Computed values

| Crystal | System | Method | Lowest zone-center optical phonon frequency (negative if imaginary) [1/cm] | Mean electronic dielectric constant ε∞ | Zero-frequency electronic refractive index (directional average) |
|---|---|---|---|---|---|
| perovskite lanthanum lutetium oxide | -2% uniaxial strain along [100] | DFT (PBEsol) | 71.02 | 4.788 | 2.188 |